{"compound": "tetragonal NdAg2Si2", "space_group": "I4/mmm", "method": "r²SCAN", "mean imaginary part of the interband dielectric function from 800 to 2500 nm": 25}
{"compound": "monoclinic MgCu2Au2", "space_group": "C2/m", "method": "r²SCAN", "mean imaginary part of the interband dielectric function from 800 to 2500 nm": 24}
{"compound": "monoclinic ScGeTe3", "space_group": "P2_1/m", "method": "r²SCAN+rVV10", "mean imaginary part of the interband dielectric function from 800 to 2500 nm": 8.5}
{"compound": "monoclinic Nb2PdSe6", "space_group": "C2/m", "method": "r²SCAN+rVV10", "mean imaginary part of the interband dielectric function from 800 to 2500 nm": 8.5}
{"compound": "monoclinic Ba2Pd6SnSi", "space_group": "C2/m", "method": "r²SCAN", "mean imaginary part of the interband dielectric function from 800 to 2500 nm": 20}
{"compound": "tetragonal SrCo4Ge6", "space_group": "I-42m", "method": "r²SCAN", "mean imaginary part of the interband dielectric function from 800 to 2500 nm": 12}
{"compound": "tetragonal HoFeSi", "space_group": "P4/nmm", "method": "r²SCAN", "mean imaginary part of the interband dielectric function from 800 to 2500 nm": 30}
{"compound": "tetragonal Sc2TiPt9", "space_group": "P4/mmm", "method": "r²SCAN", "mean imaginary part of the interband dielectric function from 800 to 2500 nm": 26}
{"compound": "AgAu2Zn", "space_group": "Cmmm", "method": "r²SCAN", "mean imaginary part of the interband dielectric function from 800 to 2500 nm": 34}
{"compound": "orthorhombic NdOs2B2", "space_group": "Fddd", "method": "r²SCAN", "mean imaginary part of the interband dielectric function from 800 to 2500 nm": 22}
{"compound": "Pt3Cu3In2", "space_group": "Pmmm", "method": "r²SCAN", "mean imaginary part of the interband dielectric function from 800 to 2500 nm": 45}
{"compound": "tetragonal V5MnRu4", "space_group": "P4/mmm", "method": "r²SCAN", "mean imaginary part of the interband dielectric function from 800 to 2500 nm": 39}